## titanium incorporated at one Si lattice site 1.4 Å beneath the NiSi2(111) surface (Si-terminated)
rev-vdW-DF2 results
height of Ti above the clean surface's top atoms: -1.39 Å
displacement of Ti from the lattice site: 0.05 Å
distance from Ti to the nearest Ni: 2.36 Å
distance from Ti to the nearest Si: 2.61 Å
Bader charge of Ti: 1.25 e
largest displacement of a host atom: 0.10 Å